Simulation summary

At the r2SCAN with HSE06 band edges level, ZrC on InAs(110) (remark: this method failed a lab check: a barrier's change between two contacts on one III–V crystal; this method failed a lab check: a barrier's change between two nitrides or other such compounds on Si or Ge) shows a barrier height ΦBn of -0.618 eV and a barrier height ΦBp of 0.868 eV.
At the a dielectric-dependent hybrid with spin–orbit coupling level, the sodium antimonate/silver antimonate heterojunction, coherently strained to (001)-oriented SrTiO3 (remark: this method failed a lab check: barrier for electrons) shows a CBO (AgSbO3 relative to NaSbO3) of -0.917 eV.
According to r2SCAN+rVV10 with HSE06 band edges, the cubic calcium oxide (100)/cubic YAG(110) heterojunction has a VBO (CaO relative to Y3Al5O12) of 1.11 eV and a CBO (CaO relative to Y3Al5O12) of 0.177 eV.
According to r2SCAN+rVV10, cubic cadmium telluride (110) with a cubic strontium titanate (110) overlayer has a work of separation (WoS) of 0.323 J/m², a shortest interatomic distance across the interface of 2.27 Å and a dipole potential step across the interface of -0.216 eV.